First-principles data

Calculations on a neutral Ba vacancy in BaZnIn (C2/m) (24-atom cell) with r2SCAN meta-GGA yield a near-Fermi-level density of states (DOS, window half-width ≈ 0.4 eV) of 0.632 states/eV per atom.
Calculations on Ga substituting for Pt in PtAg3 (#187) (1 in every 9 substituted) with DFT (PBEsol) yield a near-Fermi-level density of states (DOS, window half-width ≈ 0.4 eV) of 0.347 states/eV per atom.
With r2SCAN meta-GGA, we obtain for neutral Co on the Hf site in HfZrCoSi2 (#12) (calculated in a cell of 30 atoms) (remark: doubtful: the cells may be in different spin or electronic states, so their differences needn't come from the stated change) a near-Fermi-level density of states (DOS, window half-width ≈ 0.4 eV) of 0.500 states/eV per atom.
Calculations on Mg substituting for Al (site 6 of 6) in Ga2Al6N7P (#156) (1 in every 18 substituted) with r2SCAN meta-GGA yield a near-Fermi-level density of states (DOS, window half-width ≈ 0.4 eV) of 0.021 states/eV per atom.
Calculations on W substituting for Mo (next to 8 Mo) in Ta3Mo5 (Im-3m) (1 in 20) with HISS yield a near-Fermi-level density of states (DOS, window half-width ≈ 0.4 eV) of 0.463 states/eV per atom.
With GAM, we obtain for CaCu4As2 (R-3m) a near-Fermi-level density of states (DOS, window half-width ≈ 0.4 eV) of 0.221 states/eV per atom.
Calculations on Zr4HF3 (#121) with r2SCAN meta-GGA yield a near-Fermi-level density of states (DOS, window half-width ≈ 0.4 eV) of 0.612 states/eV per atom.
With HSE06 hybrid DFT, we obtain for a neutral missing Zr atom (site 2 of 2) in Zr2Ti3NbN6 (#6) (calculated in a cell of 24 atoms) a near-Fermi-level density of states (DOS, window half-width ≈ 0.4 eV) of 0.270 states/eV per atom.
With r2SCAN+SOC, we obtain for Mo substituting for Pd in Pd2B (#58) (1 in every 16 substituted) a near-Fermi-level density of states (DOS, window half-width ≈ 0.4 eV) of 0.338 states/eV per atom.
Calculations on neutral N at an interstitial site in IrAlO4 (#109) (calculated in a cell of 48 atoms) with r2SCAN meta-GGA yield a near-Fermi-level density of states (DOS, window half-width ≈ 0.4 eV) of 0.319 states/eV per atom.
With HSE06 hybrid DFT, we obtain for neutral H at an interstitial site in Hf3GaN (#63) (calculated in a cell of 30 atoms) a near-Fermi-level density of states (DOS, window half-width ≈ 0.4 eV) of 0.375 states/eV per atom.
With DFT-LDA, we obtain for Sb substituting for Bi (site 1 of 2) in Ni2InBi (P-6m2) (1 in 9) a near-Fermi-level density of states (DOS, window half-width ≈ 0.4 eV) of 0.648 states/eV per atom.
With DFT (PBEsol), we obtain for Pb substituting for In in Ag3In (#194) (1 in every 6 substituted) a near-Fermi-level density of states (DOS, window half-width ≈ 0.4 eV) of 0.308 states/eV per atom.
Calculations on a neutral missing Ga atom in MgLaCuGa (#216) (calculated in a cell of 32 atoms) with HSE06 hybrid DFT yield a near-Fermi-level density of states (DOS, window half-width ≈ 0.4 eV) of 0.384 states/eV per atom.
Calculations on Ni substituting for Pd in W2Ir9Pd (#123) (1 in every 4 substituted) with r2SCAN meta-GGA yield a near-Fermi-level density of states (DOS, window half-width ≈ 0.4 eV) of 0.640 states/eV per atom.
With r2SCAN meta-GGA, we obtain for Mg substituting for Ca in BaCaPt2Ga2 (#164) (1 in every 4 substituted) a near-Fermi-level density of states (DOS, window half-width ≈ 0.4 eV) of 0.538 states/eV per atom.